Computed values

Calculations on gallium nitride (GaN) (No. 129) with G₀W₀@r2SCAN yield an electron lifetime τ(E$_c$ + 15 eV) from G_0W_0 of 1.10 fs.

With G₀W₀@r2SCAN, we obtain for Li4TeO5 (I4/m) an electron lifetime τ(E$_c$ + 15 eV) from G_0W_0 of 8.54 fs.

With G₀W₀@r2SCAN, we obtain for BaAu2GeS4 (I222) an electron lifetime τ(E$_c$ + 15 eV) from G_0W_0 of 0.63 fs.